| compound | symmetry | case | theory | remark | result |
|---|---|---|---|---|---|
| tantalum tungsten molybdenum nitride (TaWMoN3) | R3, rhombohedral | neutral vacancy on the molybdenum sublattice, 24-atom supercell | MS2 | - | density of states within about 0.4 eV of the Fermi energy 0.263 states/eV per atom |
| hafnium titanium nitride (Hf2Ti3N5) | Immm, orthorhombic | - | LAK | - | density of states within about 0.4 eV of the Fermi energy 0.383 states/eV per atom |
| Sn4Si3Ge5 | Cm | - | PBEsol | - | density of states within about 0.4 eV of the Fermi energy 0.079 states/eV per atom; formation energy referenced to the Cm phases of SnSi2 and SnGe2 7.588 meV per atom |
| hafnium molybdenum carbide (Hf3MoC4) | R-3m, rhombohedral | neutral vacancy on the carbon sublattice (next to 3 Hf and 3 Mo), 32-atom supercell | PBE | - | density of states within about 0.4 eV of the Fermi energy 0.238 states/eV per atom |
| Cu-Ir compound CuIr3 | Pm-3m, cubic | - | LDA | - | density of states within about 0.4 eV of the Fermi energy 1.316 states/eV per atom; mixing energy relative to Ir and Cu in the Fm-3m structure 236.0 meV per atom |
| TiVO4 | P-421m | - | PBE | - | density of states within about 0.4 eV of the Fermi energy 0.396 states/eV per atom; spin polarization near the Fermi level 89.57 %; maximum local spin moment 0.962 μ_B |
| Mg4P2Se | P4/mmm | Sb substituting for Mg (next to 2 P and 2 Se), 1 in 16 | PBE | - | density of states within about 0.4 eV of the Fermi energy 0.342 states/eV per atom |
| PbSiGe2 | P1, triclinic | neutral vacancy on the germanium sublattice (site 3 of 4), 32-atom supercell | r2SCAN | - | density of states within about 0.4 eV of the Fermi energy 0.232 states/eV per atom |
| strontium chromium nitride (Sr3CrN3) | P63/m, hexagonal | - | r2SCAN | - | density of states within about 0.4 eV of the Fermi energy 0.259 states/eV per atom |
| YbBiSb | Amm2 | Si substituting for Sb (next to 4 Bi, 2 Sb and 6 Yb), 1 in 12 | PBE | - | density of states within about 0.4 eV of the Fermi energy 1.323 states/eV per atom |
| Li2SrPbN2 | Fmmm | - | vdW-DF-C09 | - | density of states within about 0.4 eV of the Fermi energy 0.159 states/eV per atom |
| HfTiC2 | R-3m | Nb substituting for Hf, 14.3% Nb | r2SCAN | - | density of states within about 0.4 eV of the Fermi energy 0.148 states/eV per atom |
| Nb-Mo-Al compound NbMoAl10 | P312, trigonal | - | r2SCAN | - | density of states within about 0.4 eV of the Fermi energy 0.372 states/eV per atom |
| TiN | I4/mmm | - | LDA | - | density of states within about 0.4 eV of the Fermi energy 0.405 states/eV per atom |
| platinum telluride (PtTe) | R-3m, rhombohedral | substitutional bismuth on the tellurium site, substituted fraction x = 1/14 | rev-vdW-DF2 | - | density of states within about 0.4 eV of the Fermi energy 0.469 states/eV per atom |
| Mg5Au | R32 | neutral Au-on-Mg antisite (next to 3 Au and 9 Mg), 24-atom cell | LDA | - | density of states within about 0.4 eV of the Fermi energy 0.351 states/eV per atom |
| zirconium niobium oxide (ZrNbO4) | P-4m2, tetragonal | substitutional hafnium on the zirconium site, substituted fraction x = 1/4 | rSCAN | doubtful | density of states within about 0.4 eV of the Fermi energy 0.504 states/eV per atom |
| Fe-Pt-Pd compound Fe2PtPd | Cmmm, orthorhombic | substitutional gold on the palladium site, 12.5% Au doping | LDA | - | density of states within about 0.4 eV of the Fermi energy 0.791 states/eV per atom; spin polarization near the Fermi level -48.46 % |
| LaRu4P12 | Im-3 | - | PBEsol | - | density of states within about 0.4 eV of the Fermi energy 0.217 states/eV per atom |
| Nb2CN | Imma, orthorhombic | neutral vacancy on the carbon sublattice (site 2 of 2), 32-atom supercell | PBEsol | - | density of states within about 0.4 eV of the Fermi energy 0.377 states/eV per atom |
| hafnium niobium titanium oxide (HfNb2TiO8) | Cmm2, orthorhombic | - | optB88-vdW+U | - | density of states within about 0.4 eV of the Fermi energy 0.307 states/eV per atom; spin polarization near the Fermi level 53.40 %; maximum local spin moment 0.972 μ_B |
| Ti-Mo-Al compound Ti2MoAl | Fm-3m, cubic | - | LDA | doubtful: the average over energy may be far from the value at the Fermi level itself, and can even change the other way | density of states within about 0.4 eV of the Fermi energy 0.669 states/eV per atom |
| palladium silicide (PdSi) | P213, cubic | - | revPBE | doubtful: the average over energy may be far from the value at the Fermi level itself, and can even change the other way | density of states within about 0.4 eV of the Fermi energy 0.385 states/eV per atom |
| FeB-type TiSi | - | substitutional tin on the silicon site, substituted fraction x = 1/16 | PBE | - | density of states within about 0.4 eV of the Fermi energy 0.414 states/eV per atom |